DFT results

Compound & Case & Method & Remark & Result \\
\hline
I-precovered Rh(111) (3.0 I per nm²) with adsorbed CH2C(O)CHC(CH2)O & simulation cell of 1.01 nm² in the surface plane & r2SCAN+rVV10//rev-vdW-DF2 & the same calculation in rev-vdW-DF2 missed its lab check on clean surfaces; the slab's lower magnetic state isn't used & formation energy referenced to gas-phase CH4, H2O and H2 5.06 eV; E_ads − E_ads(clean surface), positive if weaker 0.30 eV \\
amorphous InGaZnO4 & Zn atom (bonded to 4 O; to 5 O without the defect; 3.19 Å from the defect) at an O vacancy holding two H (charge 0; as one H on metal and a hydroxyl; the missing O was bonded to 3 In; nearest metals In at 2.0 Å, In at 2.1 Å, In at 2.3 Å, Zn at 3.0 Å and Zn at 3.2 Å) & LAK on r2SCAN geometries & such values missed their lab check; a learned potential made the glass; it may ionize in a larger cell; includes a lasting rearrangement of the glass & nuclear quadrupole coupling constant C_Q of ⁶⁷Zn 29.3 MHz \\
gas-phase dissociative ionization e⁻ + AlCl2(OiPr) → AlCl2⁺ + OiPr + 2 e⁻ & - & ωB97M-V//ωB97X-D3(BJ) & not checked against measurements & 0 K thermochemical limit for the reaction 12.67 eV \\
Pt(PF3)4/α-cristobalite SiO2(101), single-silanol density 4.9 nm⁻² & undissociated, 0.61 molecules/nm² & HSE06-D3//r2SCAN+rVV10 & the same calculation in r2SCAN+rVV10 missed its lab check & energy of adsorption, negative when adsorption is favorable -0.72 eV \\
gas-phase dissociative electron attachment e⁻ + MgCl(OtBu) → Mg(OtBu)⁻ + Cl & - & ωB97M-V//ωB97X-D3(BJ) & not checked against measurements & 0 K thermochemical limit for the reaction 3.56 eV \\
BF⁺ + Br dissociation pathway of isolated BFBr⁺ & - & ωB97M-V//ωB97X-D3(BJ) & not checked against measurements & reaction energy for dissociation at 0 K 5.41 eV \\
gaseous HfS⁻ & doublet, anion of: hafnium monosulfide & ωB97X-D3(BJ) & - & Hirshfeld atomic charge of Hf -0.33 e; Hirshfeld atomic charge of S -0.67 e; Hirshfeld ρs(Hf) 1.01; Hirshfeld ρs(S) -0.01 \\
aqueous cleavage of the Si-O bond of Si(SiH3)3-OH (a cluster model of silicon) by HF2⁻ & 3 extra explicit H2O, [etchant] = 1 M, direct, adduct-free alternative to the lowest pathway found & r2SCAN-D4/SMD//B3LYP-D4 & this method missed its lab check & ΔG‡(25 °C, largest rise from reactants or any earlier minimum) 58.3 kJ/mol \\
formation of the TaOCl⁺/O⁻ ion pair in electron collisions with free TaO2Cl molecules & - & B2GP-PLYP-D3(BJ)//ωB97X-D3(BJ) & not checked against measurements & 0 K thermochemical limit for the reaction 13.54 eV \\
O-deficient site (V_O) with added F close to the a-Al2O3/a-InGaZn4O7 interface & a-InGaZn4O7 side of interface 1, d = 2.2 Å & HSE06 & one site in one model; a lower structure may be missing; not checked against measurements & energy change on passivation, atoms exchanged with F2 molecules, Fermi level at midgap of amorphous InGaZn4O7 (negative if exothermic) -4.28 eV; defect passivation energy using HF precursor, 1/2 H2 released, mid-gap Fermi level of amorphous InGaZn4O7 (negative = energy released) -1.38 eV \\
beta-Si3N4 & N vacancy defect neighboring Si-site P, charge -1, spin 1/2, on the N site with 3 Si at a mean 1.74 Å, about C1 symmetry, nucleus: Si with 4 N at 1.73 to 1.74 Å, 5.03 Å from the atom with the most spin & HSE06 & this charge is never the stable one; the isotropic part lacks core polarization & A_iso(²⁹Si) -48.5 MHz; silicon-29 dipolar hyperfine coupling constant (A∥ − A_iso)/2 -2.49 MHz \\
solid Y2(C2H12B2N)6 (C2H12B2N has SMILES [BH3-][N+]([BH3-])(C)C) & molecular crystal, space group Pna21, 4 formula units per primitive cell & rev-vdW-DF2 & - & mean r(Y–B) 2.725 Å; closest approach of carbon and hydrogen atoms in different molecules 2.66 Å; shortest nonbonded H...H distance between molecules 2.13 Å; closest approach of boron and hydrogen atoms in different molecules 2.95 Å \\